DFT results

compound	space group	system	functional	remark	result
antiparallel bilayer of PtS2 on HfS2 with its upper layer shifted 5/6 of the cell's long diagonal from AbC CbA stacking	-	sites lettered from the bottom, anions in capitals, strained to a common lattice, AbC AcB is at 1/3	r2SCAN+rVV10	not checked against measurements	energy measured from that of the AbC AcB stacking sequence 51.57 meV per unit cell; interlayer separation measured between the facing planes of atoms 3.380 Å; potential step (top vacuum minus bottom vacuum) 23.8 mV
amorphous Si3N4 with surface densities of 4.3 NH2 and 4.3 NH per nm²	-	trichloro(cyclopentadienyl)hafnium adsorbed on a full inhibitor layer of acetic acid (bound by AcOH + NH2* → C2H3O2* + NH3; 4.3 per nm²), less one molecule per cell,, 1.16 nm² surface unit cell, gas-phase pressure of 10 Pa	transition-state theory on r2SCAN+rVV10	not checked against measurements; one patch of a glass that a learned potential made; the slab has a lower form; with estimated vibrations	common logarithm of the fraction of sites occupied by the intact molecule at equilibrium at 250 °C, disregarding reactions -1.4
amorphous In-Ga-Zn oxide (In:Ga:Zn = 1:3:2)	-	In atom (neighbours O at 2.05, 2.07, 2.10, 2.13 and 2.32 Å; nearest metal In at 3.20 Å; 4.96 Å from the defect) at an O vacancy holding one H (charge 0; as H on metal; the missing O was bonded to 2 Ga and 1 Zn; nearest metals Ga at 1.7 Å, Ga at 1.8 Å, Zn at 2.0 Å, Ga at 3.5 Å and Zn at 3.6 Å)	HSE06 on r2SCAN geometries	not checked against measurements; a learned potential made the glass; this method's Ga and In couplings were 30 to 70% too small in two measured radicals; the isotropic part lacks core polarization; this form is never the stable one in HSE06	isotropic hyperfine constant A_iso of ¹¹⁵In 70.4 MHz; ¹¹⁵In hyperfine coupling tensor principal component (smallest in magnitude) 66.6 MHz; ¹¹⁵In hyperfine coupling tensor principal component (intermediate in magnitude) 66.8 MHz; largest-magnitude principal value of the ¹¹⁵In hyperfine tensor 77.9 MHz
the reaction Si2H6* → SiH3SiH2* + H* on Mo(110) precovered with 2.9 (CH3)3CN per nm²	-	1.75 nm² cell	harmonic transition-state theory on r2SCAN+rVV10//rev-vdW-DF2	the same calculation in rev-vdW-DF2 missed its lab check on clean surfaces' barriers; it may split as it lands; the saddle is mainly another motion than the bond's breaking	log10 of the rate constant of the forward reaction in s⁻¹ at 200 °C 9.2; log10 of the rate constant of the forward reaction in s⁻¹ at 300 °C 9.6; log10 of the rate constant of the forward reaction in s⁻¹ at 400 °C 9.9
the aqueous equilibrium C2H3N3 ⇌ C2H2N3⁻ + H⁺	-	ligand, in any protonation state: 1,2,3-triazole	DLPNO-CCSD(T)/CBS//B3LYP-D4 plus ωB97M-V/SMD solvation with no outer waters and a literature proton hydration energy	the same calculation in ωB97M-V/SMD missed its lab check; the method's mean absolute error on like measurements is 3.2 log units	acid dissociation exponent at 25 °C 12.8
dimerized Si(100)-(2×1) slab with one Si–NH2 and one Si–H bond per dimer (all Si–NH2 on the same side of the row)	-	gain peak (mostly the Si-H stretch of SiH bonded to three Si; the higher in wavenumber of 2 such) in the infrared difference spectrum (after less before, reacting groups only, field normal to the surface, 20 cm-1 line width) of the step N-H* + MoO2Cl2 → N-MoO2Cl* + HCl, in-plane cell area of 1.2 nm²	r2SCAN+rVV10	the product may have lower forms	harm. freq. 2175 cm⁻¹
MoO(H2O)(NH2) on Mo/N-terminated β-Mo2N(001)	-	-	rev-vdW-DF2	this method missed its lab check	formation energy (reference phases: Mo(s), NH3(g), H2O(g), H2(g)) -2.62 eV
HfO2	Pca21	vacancy of O, charge +1, spin 1/2, on the O site with 3 Hf at a mean 2.10 Å, about C1 symmetry	DD-PBE0 on HSE06 geometries	the electron may be partly the host's own	spin population summed over all Hf atoms 0.61 electrons; spin population summed over all O atoms 0.38 electrons
hcp Ru(0001) / 1 atomic plane of bcc Ta(110) / hcp Ru(0001) junction	-	bottom layer first, near-coincidence cell with 11, 9 and 11 surface unit cells, strain no more than 0.1%, twist angles between neighbouring crystals' close-packed directions θ1 = 5°, θ2 = 5°	PBEsol + Landauer transport	the same calculation in r2SCAN missed its lab check on sharp joins of pure metals; an idealized interface	RA product 0.724 fΩ m²; electron reflection coefficient R (mean) 54.9 %; ballistic Landauer conductance per unit area 0.7585 ×10¹⁵ S/m²
ZrCl4 adsorbed on a bare amorphous InGaZnO4 slab	-	molecularly adsorbed at 0.86 per nm²	r2SCAN+rVV10	one small patch, and a learned potential made the glass	net Bader charge of the adsorbate 0.01 e; vacuum-level change caused by the adsorbate 0.37 eV
single Mo adatom on Ta(110) with Pd in a quarter of its top layer	-	-	PBEsol	the same calculation in r2SCAN+rVV10 missed its lab check on metal adatoms; the added element's arrangement is assumed	ΔE_ads from the free atom (negative = exothermic) -5.541 eV
gaseous GaH2(OtBu)	-	name: (tert-butoxo)dihydridogallium	binary-encounter-Bethe (BEB) theory on Hartree-Fock orbitals with an ωB97M-V threshold	not checked against measurements	peak total electron-impact ionisation cross-section 15.5 Å²; electron energy E_max at peak ionization cross section 79 eV
two-atom system of uncharged As and Pb in free space	-	lowest electronic state found, relative to the separated-atom limit	scalar-relativistic r2SCAN	not checked against measurements	E_int at R = 0.35 Å 9313.8 eV; E_int at R = 0.4 Å 6435.3 eV; E_int at R = 0.45 Å 4549.2 eV; E_int at R = 0.5 Å 3244.3 eV; E_int at R = 0.6 Å 1730.8 eV; E_int at R = 0.7 Å 999.0 eV
α-aluminium oxide	R-3c	F–C complex (F_O–C_Al), charge 0, C1 symmetry, local vibrational mode: the 2nd highest of 2	r2SCAN	its lab check passed, but had no case like this; may lie within the host's longitudinal optical band	harm. freq. 892 cm⁻¹; ω_harm (¹⁶O → ¹⁸O at a nearby O) 887 cm⁻¹
B_S in free-standing monolayer 1T-HfS2	-	-	r2SCAN+rVV10	depends on the cell's size; not checked against measurements	formation energy when neutral (from α-B and α-S) 5.78 eV
wz-Ga0.75Sc0.25N with O impurities on 6.25% of anion lattice sites, compensated by vacancies on 2.08% of cation lattice sites	-	relaxed lattice parameters and positions (zero stress), one Ga35Sc12N45O3 SQS, no configurational averaging	r2SCAN+rVV10	not checked against measurements	a-axis lattice constant 3.267 Å; c-axis lattice constant 5.191 Å